First-principles data

Q: What does GGA-PBEsol give for the (100) face of NdRh2B2C [I4/mmm] (d_slab = 3.8 Å)?
A: The vacuum work function is 3.96 eV.

Q: What does r²SCAN give for the (100) surface of SrZnBiSb [I4/mmm] (t$_{film}$ = 9.0 Å)?
A: The vacuum work function is 3.77 eV.

Q: What does GGA-PBEsol give for a (0001)-oriented film of Sc$_{4}$Pd$_{2}$Ag (slab thickness of about 15 Å, indexed in the ordered cell, Sc atoms nearest the surface replaced with Er)?
A: The vacuum work function is 2.38 eV.

Task: estimate the GGA-PBEsol result for the (10-11) surface of BaMg$_{2}$Ag$_{2}$Ga$_{2}$ [R-3m] (t$_{film}$ = 3.9 Å).
Answer: vacuum work function 3.59 eV

Task: estimate the HSE result for a (010) film of V4Ni2P3 (about 10 Å thick ({10-10} on the underlying hexagonal axes), with Ta for the outermost V).
Answer: vacuum work function 3.93 eV

Q: What does HSEsol give for the (100) surface of Mn4FeNi5 [C2/m] (11.5 Å film)?
A: The vacuum work function is 3.88 eV.

Task: estimate the HSE result for the (100) surface of YMnGe [P4/nmm] (11.8 Å film) (remark: doubtful).
Answer: vacuum work function 3.64 eV

Task: estimate the GGA-PBEsol result for the (11-20) surface of Y$_{2}$SnC [P6$_{3}$/mmc] (t$_{film}$ = 5.4 Å).
Answer: vacuum work function 2.87 eV

Task: estimate the HSE result for the (110) surface of Y2Pt2In3 [C2/m] (11.9 Å film).
Answer: vacuum work function 3.43 eV

Task: estimate the r²SCAN result for the (100) surface of Mn$_{3}$B$_{4}$ [Immm] (t$_{film}$ = 4.4 Å) (remark: doubtful).
Answer: vacuum work function 4.49 eV

Q: What does HSE give for the (10-10) surface of Hf$_{3}$RhAu$_{2}$Al$_{3}$ [P-62m] (t$_{film}$ = 17.3 Å)?
A: The vacuum work function is 3.65 eV.

Q: What does GGA-PBEsol give for the (001) surface of Ti3V [Cmcm] (8.5 Å film)?
A: The vacuum work function is 4.29 eV.

Q: What does HSE give for the (0001) surface of Pd$_{3}$Se$_{2}$ [R32] (t$_{film}$ = 10.4 Å)?
A: The vacuum work function is 5.37 eV.

Task: estimate the GGA-PBEsol result for the (001) surface of TaPd$_{3}$ [Pmmn] (t$_{film}$ = 14.5 Å).
Answer: vacuum work function 4.90 eV

Q: What does HSE give for the (11-20) surface of RuRh$_{3}$Co$_{2}$ [P3m1] (t$_{film}$ = 4.0 Å)?
A: The vacuum work function is 4.46 eV.

Q: What does HSE give for the (10-10) surface of MAX-phase Ti$_{2}$GaC (t$_{film}$ = 7.9 Å)?
A: The vacuum work function is 3.88 eV.

Task: estimate the GGA-PBEsol result for the (110) surface of BaCuMnSe$_{3}$ [Cmcm] (t$_{film}$ = 11.4 Å).
Answer: vacuum work function 4.07 eV

Q: What does GGA-PBEsol give for the (110) surface of Zr$_{4}$PdAu [P4/mmm] (t$_{film}$ = 7.0 Å)?
A: The vacuum work function is 3.81 eV.

Q: What does WC give for the (10-10) surface of Ca$_{2}$YGa$_{6}$ [P6/mmm] (t$_{film}$ = 19.0 Å)?
A: The vacuum work function is 4.07 eV.

Task: estimate the r²SCAN result for the (10-10) surface of BaRh$_{2}$Zn [R-3m] (t$_{film}$ = 7.7 Å).
Answer: vacuum work function 3.36 eV

Q: What does HSEsol give for a neutral Cl vacancy in a sheet of AgBrCl (36-atom cell) (remark: doubtful: the run may have ended in a false, metastable or unconverged electronic or spin state)?
A: The vacuum work function is 6.75 eV.

Task: estimate the r²SCAN result for a (110)-oriented film of Ti$_{2}$CO (film thickness ~8 Å).
Answer: vacuum work function 3.05 eV

Q: What does r²SCAN give for the (10-11) surface of Au$_{3}$Sb$_{2}$ [P-3m1] (t$_{film}$ = 9.5 Å)?
A: The vacuum work function is 4.40 eV.

Task: estimate the r²SCAN result for a (100)-oriented film of Ti$_{2}$NbC (thickness ≈ 10 Å, indices referred to the ordered cell).
Answer: vacuum work function 4.02 eV

Task: estimate the r2SCAN+rVV10 result for the (110) surface of Mn$_{2}$IrAl [F-43m] (t$_{film}$ = 8.3 Å).
Answer: vacuum work function 4.62 eV

Task: estimate the MGGAC result for the (100) surface of BaGa$_{4}$ [I4/mmm] (t$_{film}$ = 13.6 Å).
Answer: vacuum work function 3.61 eV

Q: What does HSE give for the (100) surface of In$_{4}$GeS$_{3}$ [I4/mmm] (t$_{film}$ = 11.2 Å)?
A: The vacuum work function is 4.17 eV.

Task: estimate the WC result for the (100) surface of RhPd8 [I4/mmm] (8.2 Å film).
Answer: vacuum work function 4.75 eV

Task: estimate the optB86b-vdW result for the (101) surface of CuAl$_{2}$Se$_{4}$ [I-42m] (t$_{film}$ = 19.1 Å).
Answer: vacuum work function 5.88 eV

Task: estimate the SOGGA result for the (100) surface of In$_{3}$Al$_{2}$P$_{5}$ [C2/m] (t$_{film}$ = 16.2 Å).
Answer: vacuum work function 4.71 eV

Q: What does PBEsol+SOC give for a (001)-oriented film of YScSb$_{2}$ (approximately 8 Å thick, {110} in cubic notation, with arsenic replacing the outermost antimony)?
A: The vacuum work function is 3.63 eV.

Task: estimate the LDA result for a nanosheet of HfV$_{2}$SnS$_{8}$ [Pm] (number of layers: 2).
Answer: vacuum work function 6.12 eV